Calculated properties

Crystal; Space group; Case; Theory; Remark; Ionisation energy [eV]
ordered Mg0.5Zn0.5S; Pmc21; (100) facet, MgS termination above ZnS, from the bulk band edges; DFT-r2SCAN; -; 6.17
MgZr2O5; Cmcm; (001) surface, ending in O over ZrO, from the bulk band edges; DFT-r2SCAN; -; 6.69
T′-lanthanum cuprate; I4/mmm; (103) facet, a half-occupied layer of O termination above O and La, from the bulk band edges; DFT-r2SCAN; -; 5.28
scheelite-type lutetium orthovanadate; I41/a; (112) facet, O termination above 2 O, from the bulk band edges; DFT-HSE06; -; 8.49
NbVO5; Pnma; (011) facet, O termination above a half-occupied layer of O and V, from the bulk band edges; DFT-HSE06; -; 9.97
Ca9Sn3O2; P-3m1; (0001) facet, Ca3Sn termination above O, Ca3Sn and O, from the bulk band edges; DFT-HSE06; -; 3.84
Ca5SnTe6; C2/m; (101) surface, ending in Ca2Te2 (out of Ca5SnTe6) over Ca5SnTe6, from the bulk band edges; DFT-HSE06; -; 4.57
ordered Mg0.125Zn0.875Se; F-43m; (110) facet, Zn4Se4 termination above MgZn3Se4, from the bulk band edges; DFT-HSE06; -; 6.45
Sr2DyCu2GaO7; Ima2; (411) facet, Sr termination above Cu2O4 (out of Cu2O5) and Dy2O, from the bulk band edges; DFT-r2SCAN; 4f levels left out; 4.56
Ba2P7Br; P21/m; (010) facet, a half-occupied layer of P termination above P, Ba2P3Br, P, 2 P and P, from the bulk band edges; r2SCAN+rVV10; -; 4.91
2-MnP4; P-1; (100) surface, ending in P over P and P, from the bulk band edges; DFT-r2SCAN; -; 5.33
PtP2O6; Pmna; (001) facet, a half-occupied layer of O termination above 2 O and PtP2, from the bulk band edges; DFT-r2SCAN; -; 7.83
Ba2TbNbO6; I4/m; (100) facet, O termination above O and Ba2TbNbO2, from the bulk band edges; DFT-HSE06; 4f levels left out; 6.77
scheelite-type zirconium germanate; -; (001) facet, 2 O termination above ZrGe, from the bulk band edges; DFT-r2SCAN; -; 7.95
ordered AgInTe0.5Se1.5; C2; (110) facet, Ag termination above Se, from the bulk band edges; r2SCAN+rVV10; -; 5.56
C12H8Ca2O6; P21/c; (011) facet, HO (out of CHO) termination above H (out of CH), Ca, O, HO, H and O, from the bulk band edges; r2SCAN+rVV10; -; 5.86